{"formula": "monoclinic CuAl", "sg": "No. 12", "case": "F at a vacancy of Cu near Cu on Al's site, substituting one 2d Al atom, β = 125°", "xc": "r²SCAN", "remark": "not checked against measurements", "formation energy relative to that of off-center F on Al's site, at the 2d Al site [eV]": -0.71}